r²SCAN+D3(BJ) run on orthorhombic silicon diphosphide [Pnma] finished: lattice parameter along the a axis = 10.12 Å, unit-cell edge length b = 3.430 Å, c = 14.04 Å, crystallographic density D_x = 2.454 g/cm3, average nearest-neighbor distance = 2.243 Å, average spacing between adjacent layers = 7.020 Å